{"formula": "non-crystalline InGaZnO4", "case": "O atom (bonded to 1 In, 1 Ga and 2 Zn; 2.50 Å from the defect) at an O vacancy (charge +2; the missing O was bonded to 1 In, 2 Ga and 1 Zn; nearest metals In at 2.3 Å, Zn at 2.3 Å, Ga at 2.4 Å, Ga at 2.7 Å and Ga at 2.9 Å)", "xc": "HSE06 on r²SCAN geometries", "remark": "such values missed their lab check; a learned potential made the glass; includes a lasting rearrangement of the glass", "nuclear quadrupole coupling constant C_Q of ¹⁷O [MHz]": -3.05}